Computed values

compound  symmetry  case  theory  remark  result
SiOCN (amorphous, 11 at% H, model formula Si40O40N18C10H14)  -  reaction Si-C + H2O → Si-OH + H-C of one molecule with one Si-C bond, at one 1.98 Å bond picked for a low transition state and for a low product, with the attacked Si bonded to 2 O, 1 N and 1 C, and the leaving C to 2 H and 2 Si at angles of 97°, 109° and 140° to the bond  r2SCAN+rVV10  this method missed its lab check on reaction energies; the glass is a bond-switching model  ΔG of reaction at 25 °C, 1 bar per gas -2.52 eV; ΔG of reaction at 400 °C, 1 bar per gas -1.92 eV; ΔG of reaction at 900 °C, 1 bar per gas -1.15 eV
indium phosphide  -  sodium at the indium position (Na_In), charge -2, no free-carrier scattering, 1e20 defects/cm³  PBEsol (partly with r2SCAN force constants) + T-matrix and Boltzmann transport  the same calculation in r2SCAN missed its lab check on dopants that give free carriers  average phonon-defect scattering rate at 0.5 THz due to the mass difference only 0.036 ns⁻¹; average phonon-defect scattering rate at 1 THz due to the mass difference only 0.67 ns⁻¹; average phonon-defect scattering rate at 1.5 THz due to the mass difference only 4.9 ns⁻¹; average phonon-defect scattering rate at 2 THz due to the mass difference only 26 ns⁻¹; average phonon-defect scattering rate at 3 THz due to the mass difference only 140 ns⁻¹
wet-etch step in which aqueous F⁻ breaks the Si-H bond on silicon (modeled as the cluster Si(SiH3)(OH)2-H)  -  3 further explicit waters, etchant at 1 mol/L, an alternative to the lowest path found, associative path  ωB97M-V/C-PCM//B3LYP-D4  this method missed its lab check  free energy of activation ΔG_act (25 °C, max. rise from reactants or any prior minimum) 61.2 kJ/mol
Ru2Al3  I4/mmm, no. 139  chemical (antisite) disorder, long-range order parameter 0.90, where 1 is ordered and 0 random  DFT (PBEsol)  -  typical Ru–Ru NN distance 3.01 Å; typical distance d(Ru–Al) to the closest Al atom 2.50 Å; typical Al–Al NN distance 2.69 Å
glassy InGaZnO4  -  In atom (neighbours O at 2.07, 2.12, 2.15 and 2.28 Å; H at 1.89 Å; nearest metal Ga at 3.14 Å; 1.89 Å from the defect) at interstitial H (charge -1; as H on metal; nearest metals In at 1.9 Å, In at 2.0 Å, Ga at 3.2 Å, Ga at 3.3 Å and Ga at 3.4 Å)  LAK on r2SCAN geometries  such values missed their lab check, which had only other elements; a learned potential made the glass; usually not the lowest form at this charge; includes a lasting rearrangement of the glass; the sign means little, as η is near 1  ¹¹⁵In quadrupolar coupling constant C_Q -169 MHz; η (EFG) 0.95
gas-phase dissociative electron attachment e⁻ + MoCp2Br → MoCp2 + Br⁻  -  -  B2GP-PLYP-D3(BJ)//ωB97X-D3(BJ)  not checked against measurements  reaction threshold energy from thermochemistry at 0 K -0.08 eV
bare Cu(111) surface  -  reaction RuO4 → RuO3* + O* at a full inhibitor layer of butylamine (bound by BuNH2 → C4H10N* + ½ H2; 6.1 per nm²), less one molecule per cell,, 1.48 nm² cell  optB88-vdW//r2SCAN+rVV10  not checked against measurements; from a constrained structure, not a true saddle  ETS relative to the separated reactants -2.12 eV; barrier height measured from the adsorbed state 0.75 eV; transition-state energy difference between the inhibited and uninhibited surfaces (inhibited − uninhibited, each at its best site) -0.22 eV
NO adsorbate on Co(0001)  -  -  rev-vdW-DF2  this method missed its lab check on binding energies  ΔG_ads (harmonic approximation, 200 °C, 10 Pa) -1.44 eV; ΔG_ads (harmonic approximation, 300 °C, 10 Pa) -1.19 eV; ΔG_ads (harmonic approximation, 400 °C, 10 Pa) -0.95 eV
F-43m 3C-SiC with Ge impurities filling 6.25% of the C sites (N_Ge = 3.0×10²¹ cm⁻³)  -  periodic array of neutral dopants, at the undoped r2SCAN lattice, no spin-orbit coupling  HSE06 on r2SCAN geometries  not checked against measurements; the conduction band edge is ill-defined  ΔE of the lowest split CBM level (doped minus undoped) -0.449 eV; spectral weight of the lowest sublevel of the split CBM 31 %; energy shift on doping of the second-lowest component of the split conduction band minimum 0.102 eV; spectral weight of the second-lowest level formed by splitting of the conduction band edge Ec 65 %
M-phase (P21/c) HfO2 (101) film with 8 layers of metal ions and vacuum on both sides  -  with 2 H2O taken up on each face per 41 Å² cell  PBEsol on r2SCAN+rVV10 geometries  the same calculation in r2SCAN+rVV10 missed its lab check  specific surface energy (mean of both faces, relative to the crystal and free H2O at 0 K) 0.30 J/m2; ΔE per adsorbed H2O with respect to the clean film (negative when adsorption is favored) -1.859 eV
the reaction TiH(NH2)Cl* → TiH(NH2)* + Cl* on N/Ti-terminated TiN(100)  -  -  optB88-vdW//rev-vdW-DF2  the same calculation in rev-vdW-DF2 missed its lab check  forward activation barrier from the adsorbed reactant 1.22 eV
rock salt AlN with Ca on 18.8% of the cation sites and compensating vacancies on 6.25% of the N sites  -  stress-free, one quasi-random Al39Ca9N45 cell  r2SCAN+rVV10  this method missed its lab check  total energy relative to the wurtzite structure 259.0 meV per formula unit
amorphous SiO2 with 4.1 Si-CH3 per nm²  -  C atom (in a molecule with no bond to the surface; bonded to H, 2 C and Zr; one of 5 alike) of intact adsorbed ZrCp(NMe2)3, coverage 0.69 per nm²  r2SCAN+rVV10  one small patch, and a learned potential made the glass  C–H bond length 1.08 Å; d_min(C–C) 1.41 Å; maximum bond distance r_max(C–C) 1.42 Å; C–Zr bond length 2.58 Å; z coordinate relative to the highest non-hydrogen atom of the slab without adsorbate 2.8 Å
pristine Mo(110)  -  ordered monolayer of the thiol C6H6S (R-SH → RS* + ½ H2, R = phenyl), 4.77 molecules per nm², 2 per cell  BEEF-vdW on rev-vdW-DF2 geometries  not checked against measurements  ΔE_rxn per molecule (vs uncoated surface + gas, negative if favourable) -2.37 eV; work function of the bare surface 4.80 eV
gas-phase reaction ReCp(CO)2(CNMe) → ReCp(CO)(CNMe) + CO  -  CNMe: methyl isocyanide  ωB97M-V//PBE0-D3(BJ)  not checked against measurements; a ground state's spin is unsure  bond dissociation enthalpy (BDE) at 298 K 283.5 kJ/mol; ΔGr at 298 K and 1 bar 238 kJ/mol; ΔGr at 500 K and 1 bar 206 kJ/mol; ΔGr at 700 K and 1 bar 174 kJ/mol
MoNBr3* + H* → MoNBr2* + HBr* on the Mo/N-terminated β-Mo2N(001) surface  -  -  optB88-vdW//rev-vdW-DF2  this method puts whole depositions too far uphill  reaction energy relative to isolated adsorbed species, without coadsorbate interactions 2.11 eV
gas-phase electron-impact dissociative ionization WS3 + e⁻ → S⁺ + WS2 + 2e⁻  -  -  r2SCAN-D4//ωB97X-D3(BJ)  not checked against measurements; a ground state's spin is unsure  reaction threshold energy from thermochemistry at 0 K 15.22 eV
4H-silicon carbide  P6_3mc, no. 186  copper at the silicon position (Cu_Si), 4H polytype, hexagonal (h) Si site, neutral, 3 unpaired electrons  hybrid DFT (HSE06)  from a small supercell, whose images affect the defect strongly  smallest eigenvalue of the on-site force-constant matrix of Cu 9.8 eV/Å²; Cu self-force constant in the principal direction of intermediate stiffness 10.4 eV/Å²; maximum principal value of the onsite force-constant tensor Φii of the copper atom 10.4 eV/Å²
gas-phase reaction Mo(NMe2)6 + H2O → Mo(NMe2)5(OH) + HNMe2  -  -  ωB97M-V//PBE0-D3(BJ)  not checked against measurements  enthalpy of reaction at 298 K -21.4 kJ/mol; ΔGr at 298 K and 1 bar -40 kJ/mol; ΔGr at 500 K and 1 bar -52 kJ/mol; ΔGr at 700 K and 1 bar -63 kJ/mol
amorphous In-Zn mixed oxide with a molar In-to-Zn ratio of 1:1  -  Zn atom (bonded to 4 O at 1.96 to 2.03 Å), defect-free, quenched sample 1  DFT (r2SCAN)  such values missed their lab check; a learned potential made the glass  electric quadrupole interaction constant C_Q(⁶⁷Zn) 9.5 MHz; η (EFG) 0.43
platinum  Fm-3m, no. 225  atomic sulfur adsorbed on the (111) surface, unreconstructed, with the B step (close-packed, with a triangular microfacet), on the vicinal (332) surface with terraces 12.8 Å wide, one S per 8.3 Å of step, with S at the step, in an fcc hollow, bonded to 2 Pt of the step's edge and 1 Pt of the terrace  RPBE on rescaled PBEsol geometries  not checked against measurements  ΔE vs. lowest-energy terrace site -0.18 eV
the reaction Ru(dmpd)2* → Ru(CH3C(CH)CHC(CH2)CH3)(dmpd)* + H* on Ru(0001) precovered with 3.8 NH per nm²  -  1.59 nm² cell, dmpd: 2,4-dimethylpentadienyl  harmonic transition-state theory on RPBE//rev-vdW-DF2  the barrier may be too low, as DFT didn't follow the whole path; may be too fast, as any rise to the separated fragments isn't counted; the reactant is unbound in this method, so this means little  lg(k_fwd/s⁻¹) at 200 °C 4.3; lg(k_fwd/s⁻¹) at 300 °C 5.8; lg(k_fwd/s⁻¹) at 400 °C 6.9
H_i in a-In-Ga-Zn-O (In:Ga:Zn = 1:1:4)  -  156-atom sample no. 3  r2SCAN + transition-state theory  a learned potential made the glass; not checked against measurements  ratio of proton to deuteron diffusion coefficients at 100 °C 2.9; ratio of proton to deuteron diffusion coefficients at 200 °C 2.2; ratio of proton to deuteron diffusion coefficients at 300 °C 1.9; ratio of proton to deuteron diffusion coefficients at 400 °C 1.7
the gas-phase dissociation Co(SiCl3)(CO) → Co(SiCl3) + CO  -  -  B2GP-PLYP-D3(BJ)//ωB97X-D3(BJ)  not checked against measurements  BDE(0 K) 1.53 eV
[SnCl2(OH)4]²⁻ + H⁺ + Cl⁻ ⇌ [SnCl3(OH)3]²⁻ + H2O in water  -  -  LC-ωPBE-D3(BJ)/SMD//B3LYP-D4 with no outer waters and a literature proton hydration energy  not checked against measurements, and ωB97M-V/SMD's mean absolute error on binding constants is 8.1 log units  log Keq at 25 °C 13.1
gaseous HfF2(NH2)  -  name: amidodifluorohafnium  binary-encounter-Bethe (BEB) theory on Hartree-Fock orbitals with an ωB97M-V threshold  not checked against measurements; Hartree-Fock's electronic state may differ from DFT's  electron-impact total ionization cross section (TICS) at 8 eV 0.100 Å²; electron-impact total ionization cross section (TICS) at 10 eV 0.435 Å²; electron-impact total ionization cross section (TICS) at 12 eV 0.779 Å²; electron-impact total ionization cross section (TICS) at 15 eV 1.38 Å²; electron-impact total ionization cross section (TICS) at 20 eV 2.72 Å²; electron-impact total ionization cross section (TICS) at 30 eV 5.11 Å²
CCHCHCHC(ads) on TiSi2(021) (C49 structure, Si termination, a < c < b)  -  -  r2SCAN+rVV10//rev-vdW-DF2  the same calculation in rev-vdW-DF2 missed its lab check  formation energy relative to CH4(g) and H2(g) 6.55 eV
F_O in amorphous In-Ga-Zn-O (In:Ga:Zn = 2:3:1)  -  at an O site originally bonded to Ga at 1.83 Å, In at 2.01 Å, In at 2.33 Å, Fermi level at the conduction band minimum, against ½F2 and ½O2  DD-PBE0  a learned potential made the glass; not checked against measurements; one site in one model; the ion has left its site, so it's more like an interstitial near a neutral vacancy  E_f (q = -1) -1.03 eV
diamond cubic Si  Fd-3m  interstitial C next to interstitial H, charge +1, Cs symmetry, local vibrational mode: the highest of 7, mainly a stretch of C-H  PBEsol at r2SCAN's lattice  -  harmonic frequency calculated in the 64-atom host supercell with one k-point 2837 cm^-1
gas-phase ion-pair formation e⁻ + Ru(CO)2(PMe3) → Ru(CO)(PMe3)⁻ + CO⁺ + e⁻  -  -  B2GP-PLYP-D3(BJ)//ωB97X-D3(BJ)  not checked against measurements  reaction threshold energy from thermochemistry at 0 K 15.22 eV
monoclinic (P21/c) HfO2 with Ta on 12.5% of the cation sites and N on 6.25% of the anion sites  -  stress-free, one quasi-random Hf28Ta4O60N4 cell  r2SCAN+rVV10  not checked against measurements  direction-averaged optical permittivity 4.92
amorphous 1:1:2 indium-gallium-zinc oxide  -  O atom (neighbours Zn at 1.92 Å (which has 4 O), Zn at 1.97 Å (6 O), In at 2.12 Å (5 O), Ga at 2.17 Å (6 O); 2.95 Å from the defect) at an O vacancy (charge 0; the missing O was bonded to 1 In, 1 Ga and 2 Zn; nearest metals Zn at 1.8 Å, Ga at 2.1 Å, In at 2.5 Å, Zn at 2.6 Å and Zn at 2.9 Å), 1 eV broadening, energy scale calibrated to ZnO's measured peak  r2SCAN with half a core hole  such values missed their lab check; a learned potential made the glass  E_onset (O K-edge, σ = 0.25 Mb) 531.20 eV; O K-edge XAS intensity-weighted average energy (IWAE, 528–548 eV) 538.89 eV; energy position of peak 1 of 3 in the O K-edge X-ray absorption near-edge structure 535.3 eV; O K-edge absorption peak energy (2nd of 3 peaks) 538.4 eV; O K-edge photoabsorption peak location (no. 3 of 3) 546.5 eV